{"compound": "TiNb2C3", "space_group": "Immm", "system": "(103) surface", "method": "r²SCAN", "surface energy γ [J/m^2]": 1.66}
{"compound": "YB2C2", "space_group": "I4/mcm, No. 140", "method": "r²SCAN", "formation energy [eV per atom]": -0.52}
{"compound": "Hf3O3N2", "space_group": "Cmcm", "method": "r²SCAN", "volumetric mass density [g/cm^3]": 9.10, "formation energy with respect to competing phases [meV/atom]": 25, "E_coh [eV per atom]": 7.61}
{"compound": "CaY4PtAu9", "space_group": "I4mm", "method": "r²SCAN", "mean atomic volume [A^3/atom]": 20.8}
{"compound": "Cr3N2", "space_group": "I4/mmm, No. 139", "system": "double counting: following, bands: r2scan, kelvin: 600", "method": "r2SCAN+DMFT at 600 K", "resistivity change with the assumed scattering rate scaled by 0.1 [%]": 9, "DMFT-calculated S²/ρ in the PM phase at 600 K [μW/(cm K²)]": 0.2, "κe(600 K) from paramagnetic DMFT [W/mK]": 11.2}
{"compound": "Pd5Zn2In2", "space_group": "P4/mmm, No. 123", "system": "spin-orbit: if heavy", "method": "r²SCAN", "minimum over directions of the phonon-limited resistivity ρ at room temperature (r2SCAN, with SOC correction if any) [uOhm cm]": 6.62, "r2SCAN electrical resistivity anisotropy ratio (max/min, including any SOC correction)": 2.23, "ρph(77 K) from Ziman's formula (r2SCAN, with any SOC correction) [uOhm cm]": 2.09, "(1/ρ)(dρ/dT) of the phonon-limited resistivity at room temperature in r2SCAN with any SOC correction [% per K]": 0.347, "Drude scattering time τ at room temperature [fs]": 15.4, "plasma energy ħω_p (r2SCAN) [eV]": 5.51}
{"compound": "ScNb3O6", "space_group": "P6322, No. 182", "system": "temperature: 300", "method": "r²SCAN", "largest principal value of the r2SCAN BTE lattice thermal conductivity tensor at room temperature [W/mK]": 33.01, "r2SCAN-BTE orientationally averaged lattice thermal conductivity at room temperature in the isotopically pure limit [W/mK]": 25.90, "four-phonon contribution to the total scattering rate of heat-carrying phonons at room temperature (BTE, r2SCAN) [%]": 2.1, "cutoff MFP giving half of the total lattice thermal conductivity at room temperature by the BTE with the r2SCAN meta-GGA [nm]": 67.1, "lattice thermal conductivity along the a axis at room temperature from the Boltzmann transport equation with r2SCAN [W/mK]": 33.01, "b-axis lattice thermal conductivity at room temperature from the Boltzmann transport equation with r2SCAN [W/mK]": 33.01}
{"compound": "BeGaNS", "space_group": "R3m, No. 160", "method": "HSEsol", "net spin moment [μ_B/atom]": 0.00}